Simulation summary

1. trigonal GeSi₅C₆ in P3m1: SCAN harmonic average of the effective mass of holes over crystal directions 0.577 m0
2. tetragonal Sn₂ScTaO₆ in P4/mmm: DFT-PBEsol (remark: doubtful) harmonic average of the effective mass of holes over crystal directions 0.394 m0
3. hexagonal Y2O2S in P-3m1, +2% biaxial strain in the (11-20) plane: DFT-PBEsol harmonic average of the effective mass of holes over crystal directions 0.866 m0
4. trigonal Pb₃Zn₃TeS₂Se₃ in P31m: DFT-PBE harmonic average of the effective mass of holes over crystal directions 0.688 m0
5. trigonal ordered Ge₀.₂₅Si₀.₇₅C in P3m1, +0.75% [0001] uniaxial strain: WC harmonic average of the effective mass of holes over crystal directions 0.578 m0
6. monoclinic Na₆GeWO₈ in P2: DFT-PBEsol (remark: doubtful) harmonic average of the effective mass of holes over crystal directions 2.525 m0
7. Sn3SiC4 in P-43m: RPBE harmonic average of the effective mass of holes over crystal directions 0.507 m0
8. monoclinic Sr₂CP₂Cl₂ in C2/m, biaxially strained by -1% in the (001) plane: DFT (LDA) harmonic average of the effective mass of holes over crystal directions 0.709 m0, E_strained − E_unstrained 0.525 meV per atom, ⟨σ∥⟩ (tension positive) -0.344 GPa
9. GeSn2N4 in Pm: DFT-r2SCAN (remark: doubtful) harmonic average of the effective mass of holes over crystal directions 2.034 m0
10. Fe2TiO5 in Cmc21, +3% uniaxial strain along [100], other dimensions held: DFT-PBE harmonic average of the effective mass of holes over crystal directions 1.507 m0, largest single-site spin moment (m_max) 3.887 Bohr magnetons, uniaxial stress (tension positive) 6.928 GPa
11. cubic LiPb₂ReO₆ in Fm3̄m: DFT-r2SCAN harmonic average of the effective mass of holes over crystal directions 0.486 m0, GH 42.55 GPa, Hill Young's modulus EH 112.8 GPa, C11 144.0 GPa, C12 89.56 GPa
12. hexagonal LiCuS in P6₃/mmc: LDA (VWN) harmonic average of the effective mass of holes over crystal directions 0.265 m0
13. monoclinic ordered In₁.₅Al₀.₅O₃ in Cm: DFT-PBE (remark: doubtful) harmonic average of the effective mass of holes over crystal directions 1.984 m0
14. NaLaSn2O6 in P4/mmm: LAK (remark: doubtful) harmonic average of the effective mass of holes over crystal directions 2.116 m0
15. tetragonal BaSrZrSnO₆ in P4/nmm: DFT-r2SCAN (remark: doubtful) harmonic average of the effective mass of holes over crystal directions 1.245 m0
16. LaY2LuO6 in Cm, -0.75% biaxial strain in the (100) plane: DFT-PBE (remark: doubtful) harmonic average of the effective mass of holes over crystal directions 3.663 m0
17. tetragonal copper(I) tetraiodomercurate(II), biaxially strained by -2.4% in the (100) plane: DFT-PBEsol harmonic average of the effective mass of holes over crystal directions 0.365 m0, E_strained − E_unstrained 2.952 meV per atom, ⟨σ∥⟩ (tension positive) -0.609 GPa
18. monoclinic HfGe₄SiN₈ in C2/m, -2.25% [001] uniaxial strain: DFT-PBE harmonic average of the effective mass of holes over crystal directions 0.489 m0
19. monoclinic TiNiP₂S₆ in C2: vdW-DF-cx (remark: doubtful: the gap is so narrow that the bands may be inverted) harmonic average of the effective mass of holes over crystal directions 0.770 m0
20. rhombohedral ordered Al₀.₅Ga₁.₅O₃ in R3: DFT-PBE harmonic average of the effective mass of holes over crystal directions 1.506 m0
21. tetragonal CsRbSCl₆ in P4/nmm: WC (remark: doubtful) harmonic average of the effective mass of holes over crystal directions 2.404 m0
22. InAl3N4 in P3m1, at 8 GPa: PBE+D4 harmonic average of the effective mass of holes over crystal directions 0.737 m0
23. rhombohedral ordered Cd₀.₅Zn₀.₅Te in R3m, +2% (0001) biaxial strain, out-of-plane dimension fixed: GLLB-SC harmonic average of the effective mass of holes over crystal directions 0.225 m0
24. GaP in R-3m, at 8 GPa: r2SCAN+D3(BJ) harmonic average of the effective mass of holes over crystal directions 0.251 m0; vs lab value: GaP (phase not stated) at ambient pressure: hole mass 0.6 m_e (4 K)
25. rhombohedral ordered AlTe₀.₂₅Se₀.₅S₀.₂₅ in R3m: PBE+D3(BJ) harmonic average of the effective mass of holes over crystal directions 0.311 m0
26. orthorhombic Bi₂WO₆ (bismuth tungstate) in Cmce: DFT-PBEsol (remark: doubtful) harmonic average of the effective mass of holes over crystal directions 1.887 m0
27. V₂MoO₈, 2D slab, uniaxial Δa/a0 = +0.5%, with a the shortest lattice vector: DFT-PBEsol harmonic average of the effective mass of holes over crystal directions 6.941 m0
28. orthorhombic ordered PbZr₀.₅Ti₀.₅O₃ in Amm2, +2% [010] uniaxial strain: DFT-PBE (remark: doubtful) harmonic average of the effective mass of holes over crystal directions 0.636 m0
29. LaY2ScO6 in P3m1: LDA (VWN) (remark: doubtful) harmonic average of the effective mass of holes over crystal directions 1.476 m0
30. monoclinic Cu₂ScAlO₄ in C2/m: DFT-PBE (remark: doubtful) harmonic average of the effective mass of holes over crystal directions 1.208 m0
31. ilmenite-type LiNbO3 in R-3: DFT-r2SCAN harmonic average of the effective mass of holes over crystal directions 1.886 m0
32. orthorhombic BaBiO₂Cl in Cmcm, biaxially strained by +1% in the (001) plane: DFT (LDA) harmonic average of the effective mass of holes over crystal directions 2.589 m0, E_strained − E_unstrained 1.205 meV per atom, ⟨σ∥⟩ (tension positive) 0.922 GPa